Computed values

Q: What does r2SCAN+rVV10 give for the band of the rock of CH3 bonded to Al (mixed with the Al-C stretch of CH3 bonded to Al; 2 modes per cell) at the reacting site after the step AlMe3 → AlMe2* + Me* on clean Rh(111) (1.0 nm² per periodic cell) (remark: such values missed their lab check in r2SCAN+rVV10; the product may have lower forms)?
A: The harmonic wavenumber of the band's lowest mode is 627 cm-1 and the harmonic wavenumber of the band's highest mode is 654 cm-1.

Q: What does HSE06 give for an N dangling bond (backed by three Ga) near the interface of Si3N4 on GaN(1-100) (0.8 angstroms inside the GaN from interface 1) (remark: one site in one model; shallow levels aren't counted; the carrier is trapped on other atoms nearby)?
A: The stable charge with the Fermi level at the VBM of GaN is 1 e and the stable charge with the Fermi level at the CBM of GaN is -1 e.

Task: estimate the TASK on r2SCAN+rVV10 geometries result for an MFM capacitor at V = 0 (film: Pca21 Hf0.5Zr0.5O2 (001), both electrodes: Mo (110)) (8 cation planes thick, ordered alloy, bcc Mo strained to fit the film, abrupt single-domain model, polarization counted from cubic fluorite, with 1/2 O removed and 1/2 F added for each outermost cation at its top interface, at the top electrode) (remark: the same calculation in r2SCAN+rVV10 missed its lab check; includes any change in the interface's bonding).
Answer: change in the electron barrier on polarization switching (pointing away from the electrode minus toward it) -0.18 eV

Task: estimate the r2SCAN+rVV10 result for Zn on 1L 1T-PtS2 (one adsorbed atom) (remark: this method missed its lab check on barriers).
Answer: hopping diffusion barrier in the easiest direction 0.143 eV